Calculated properties

Nb₃PtC₂ (space group P6₃/mmc, No. 194) by GGA-PBEsol -> shear modulus 97 GPa, Young's modulus of elasticity 259 GPa
Zn₂InNbN₄ (space group I-42m, No. 121) by G0W0 from r2SCAN -> G₀W₀ onset energy for fast impact ionization by hot electrons 6.8 eV, onset energy of fast impact ionization for holes (G0W0) 5.9 eV, hot-electron lifetime 15 eV above the conduction band edge (G0W0) 0.75 fs, theoretical G₀W₀ QP energy gap taken as input to the ionization rates 2.98 eV
Sr₈Zn₁₅PdO₂₄ (space group Pm, No. 6) by HSE -> theoretical band gap with SOC 2.93 eV, crystal density 6.03 g/cm³, ΔE vs. competing phases 71 meV/atom
GdLu₂Al₅O₁₂ (space group I-42d, No. 122) by r2SCAN+rVV10 -> formation energy per atom -3.60 eV atom⁻¹
Ca8Mg5Fe2Si16O48 (space group C2) by r2SCAN+U -> total magnetic moment per atom 0.00 μ_B/atom
Cu₂WTe₄ (space group Pban, No. 50) by r2SCAN+rVV10 -> volume 28.0 Å³/atom
ordered LiBaMgAlGe₀.₅Si₀.₅N₄ (space group P-4, No. 81) by r²SCAN -> r2SCAN electronic dielectric constant 4.93
VRe2C2 (space group P63/mmc) by r²SCAN -> shear modulus 227 GPa, Young's modulus of elasticity 564 GPa